Computed values

## intermetallic MnPt5Sn [P4/mmm]
DFT-r2SCAN results
n(Mn 3d) per atom summed over filled states: 5.5
E_F-referenced center of mass of the occupied Mn 3d partial DOS: -2.86 eV
n(Pt 5d) per atom summed over filled states: 9.0
E_F-referenced center of mass of the occupied Pt 5d partial DOS: -3.19 eV
n(Sn 5s) per atom summed over filled states: 1.4
E_F-referenced center of mass of the occupied Sn 5s partial DOS: -8.09 eV

## stannite Cu2MnGeTe4
r2SCAN+rVV10 results
n(Cu 3d) per atom summed over filled states: 9.8
centre of gravity of the occupied Cu 3d states with respect to the top of the valence band: -2.43 eV
n(Mn 3d) per atom summed over filled states: 5.4
centre of gravity of the occupied Mn 3d states with respect to the top of the valence band: -3.64 eV
n(Ge 4s) per atom summed over filled states: 1.5
centre of gravity of the occupied Ge 4s states with respect to the top of the valence band: -9.68 eV

## potassium yttrium uranium sulfide (K2YUS4) [P2/m]
r2SCAN+rVV10 results
n(S 3p) per atom summed over filled states: 4.8
E_F-referenced center of mass of the occupied S 3p partial DOS: -4.11 eV

## RbCuSbCl6 [P1]
r2SCAN+U+rVV10 results
n(Rb 4p) per atom summed over filled states: 6.0
centre of gravity of the occupied Rb 4p states with respect to the top of the valence band: -8.95 eV
n(Cu 3d) per atom summed over filled states: 9.3
centre of gravity of the occupied Cu 3d states with respect to the top of the valence band: -3.43 eV
n(Sb 5s) per atom summed over filled states: 1.9
centre of gravity of the occupied Sb 5s states with respect to the top of the valence band: -7.10 eV

## intermetallic Ca3Au2In4 [C2/m]
DFT-r2SCAN results
n(Au 5d) per atom summed over filled states: 9.7
E_F-referenced center of mass of the occupied Au 5d partial DOS: -4.54 eV
n(In 5s) per atom summed over filled states: 1.3
E_F-referenced center of mass of the occupied In 5s partial DOS: -5.63 eV
n(In 5p) per atom summed over filled states: 2.7
E_F-referenced center of mass of the occupied In 5p partial DOS: -2.24 eV

## Ca3SiN3F [C2/c]
DFT-r2SCAN results
n(Si 3p) per atom summed over filled states: 1.1
centre of gravity of the occupied Si 3p states with respect to the top of the valence band: -3.90 eV
n(N 2p) per atom summed over filled states: 4.7
centre of gravity of the occupied N 2p states with respect to the top of the valence band: -1.88 eV
n(F 2p) per atom summed over filled states: 5.8
centre of gravity of the occupied F 2p states with respect to the top of the valence band: -5.99 eV

## YScCuAg [P4mm]
DFT-r2SCAN results
n(Ag 4d) per atom summed over filled states: 9.7
E_F-referenced center of mass of the occupied Ag 4d partial DOS: -5.34 eV

## Mo3MnB4 [Pmm2]
DFT-r2SCAN results
n(Mo 4d) per atom summed over filled states: 5.2
E_F-referenced center of mass of the occupied Mo 4d partial DOS: -3.76 eV
n(Mn 3d) per atom summed over filled states: 5.7
E_F-referenced center of mass of the occupied Mn 3d partial DOS: -2.93 eV
n(B 2p) per atom summed over filled states: 2.5
E_F-referenced center of mass of the occupied B 2p partial DOS: -5.34 eV

## SrFeO2Br [C2/m]
r2SCAN+U results
n(Fe 3d) per atom summed over filled states: 5.7
centre of gravity of the occupied Fe 3d states with respect to the top of the valence band: -5.46 eV
n(O 2p) per atom summed over filled states: 5.2
centre of gravity of the occupied O 2p states with respect to the top of the valence band: -2.36 eV
n(Br 4p) per atom summed over filled states: 5.7
centre of gravity of the occupied Br 4p states with respect to the top of the valence band: -1.90 eV

## Sr3Ta2O8 [C2/c]
DFT-r2SCAN results
n(Ta 5d) per atom summed over filled states: 2.4
centre of gravity of the occupied Ta 5d states with respect to the top of the valence band: -3.33 eV
n(O 2p) per atom summed over filled states: 5.1
centre of gravity of the occupied O 2p states with respect to the top of the valence band: -1.95 eV

## CaNiO3 [I4/mcm]
r2SCAN+U results
n(Ni 3d) per atom summed over filled states: 8.0
E_F-referenced center of mass of the occupied Ni 3d partial DOS: -3.78 eV
n(O 2p) per atom summed over filled states: 5.0
E_F-referenced center of mass of the occupied O 2p partial DOS: -2.55 eV

## Nb4GaC2As [P-6m2]
DFT-r2SCAN results
n(C 2p) per atom summed over filled states: 3.2
E_F-referenced center of mass of the occupied C 2p partial DOS: -4.72 eV
n(As 4s) per atom summed over filled states: 1.5
E_F-referenced center of mass of the occupied As 4s partial DOS: -12.03 eV
n(As 4p) per atom summed over filled states: 3.5
E_F-referenced center of mass of the occupied As 4p partial DOS: -4.15 eV